Calculated properties

| compound | symmetry | system | functional | remark | result |
|---|---|---|---|---|---|
| In-Ga-Zn oxide (amorphous, 4:2:3 metal atomic ratio) | - | mean spectrum of 8 random O atoms, defect-free, quenched sample 5, 1 eV broadening, energy scale calibrated to ZnO's measured peak | r²SCAN with a full core hole | not checked against measurements; a learned potential made the glass | maximum cross-section σ_max of the 1st of 3 O K-edge absorption peaks 0.94 Mb; cross section at the 2nd of 3 maxima in the O K-edge NEXAFS 0.84 Mb; oxygen K-edge X-ray absorption cross section at peak 3 of 3 0.73 Mb |
| wurtzite AlN | P63mc | Li on Al's site next to Li on Al's site, in its lowest form at each charge | hybrid DFT (HSE06) | the pair may not be bound; not checked against measurements | algebraically smallest eigenvalue of P_ij, the elastic dipole tensor, in the -3 charge state with E_F at the valence-band edge (positive if the crystal expands) -11.0 eV; P_2 (principal elastic dipole components ordered P_1 ≤ P_2 ≤ P_3, positive = expansive), q = -3, E_F = E_VBM 23.8 eV; most positive principal value of the elastic dipole tensor for charge state -3, Fermi level pinned at the VBM (positive for an expansive defect) 24.2 eV |